Simulation summary

Formula & Case & Theory & Remark & Result \\
\hline
amorphous InGaZnO4 quenched at 270 K/ps & O atom (bonded to 3 In and 1 Zn at 1.98 to 2.35 Å), defect-free, quenched sample 2 & LAK on r2SCAN geometries & such values missed their lab check; a learned potential made the glass & ¹⁷O quadrupolar coupling constant C_Q 2.58 MHz \\
non-crystalline In–Ga–Zn oxide with [In]:[Ga]:[Zn] = 1:1:2 & O atom (bonded to 2 In and 2 Zn; 2.80 Å from the defect) at an O vacancy holding one H (charge +1; as H on metal; the missing O was bonded to 1 In and 3 Zn; nearest metals Zn at 1.8 Å, In at 2.1 Å, Zn at 2.3 Å, Zn at 2.5 Å and Zn at 3.6 Å) & HSE06 on r2SCAN geometries & such values missed their lab check; a learned potential made the glass & ¹⁷O quadrupolar coupling constant C_Q -3.79 MHz \\
amorphous In-Ga-Zn oxide (In:Ga:Zn = 3:1:2) & O atom (bonded to 3 In and 1 Zn; 2.76 Å from the defect) at interstitial H (charge -1; as H on metal; nearest metals In at 1.8 Å, In at 2.1 Å, Zn at 2.6 Å, Ga at 3.1 Å and In at 3.2 Å) & LAK on r2SCAN geometries & such values missed their lab check; a learned potential made the glass; usually not the lowest form at this charge; the sign means little, as η is near 1 & ¹⁷O quadrupolar coupling constant C_Q -1.54 MHz \\
non-crystalline In–Ga–Zn oxide with [In]:[Ga]:[Zn] = 2:1:1 & O atom (bonded to 3 In; 2.88 Å from the defect) at interstitial H (charge -1; as H on metal; nearest metals In at 1.9 Å, In at 2.0 Å, Ga at 3.2 Å, Ga at 3.3 Å and In at 3.3 Å) & r2SCAN meta-GGA & such values missed their lab check; a learned potential made the glass; usually not the lowest form at this charge & ¹⁷O quadrupolar coupling constant C_Q 4.13 MHz; EFG asymmetry parameter η 0.60 \\
non-crystalline In–Ga–Zn oxide with [In]:[Ga]:[Zn] = 1:2:1 & O atom (bonded to 1 In, 2 Ga and 1 Zn; 3.71 Å from the defect) at an O vacancy holding one H (charge -1; as H on metal; the missing O was bonded to 1 In, 2 Ga and 1 Zn; nearest metals Ga at 1.8 Å, In at 2.0 Å, In at 2.2 Å, Zn at 2.5 Å and In at 3.2 Å) & LAK on r2SCAN geometries & such values missed their lab check; a learned potential made the glass; the structure isn't a minimum in HSE06; metals trap two of the electrons, and in HSE06 such forms are almost never as stable as charge +1 & ¹⁷O quadrupolar coupling constant C_Q 4.04 MHz \\
amorphous InZnO_x (In/Zn = 1/1) & O atom (bonded to 4 In; 3.55 Å from the defect) at interstitial H (charge +1; as a hydroxyl; nearest metals In at 2.5 Å, In at 2.6 Å, In at 2.9 Å, In at 3.2 Å and Zn at 3.2 Å) & r2SCAN meta-GGA & such values missed their lab check; a learned potential made the glass; includes a lasting rearrangement of the glass; the sign means little, as η is near 1 & ¹⁷O quadrupolar coupling constant C_Q 2.63 MHz; EFG asymmetry parameter η 0.92 \\
non-crystalline In–Ga–Zn oxide with [In]:[Ga]:[Zn] = 1:1:4 & O atom (bonded to 1 In and 2 Zn at 1.84 to 2.05 Å), defect-free, quenched sample 3 & r2SCAN with semicore states & such values missed their lab check; a learned potential made the glass; the sign means little, as η is near 1 & ¹⁷O quadrupolar coupling constant C_Q 3.57 MHz \\